{"formula": "YMnFeSi2", "sg": "F222", "case": "F222 order", "xc": "DFT-PBEsol", "density [g/cm³]": 5.729, "mean distance to the nearest neighbour [Å]": 2.426, "lattice constant a [Å]": 5.431, "lattice constant b [Å]": 9.994, "lattice constant c [Å]": 16.39}